[DFT (r2SCAN)] MgCd2SeTe2 [No. 71]: electronic density of states near the Fermi level (within about 0.2 eV) = 0.164 states/eV per atom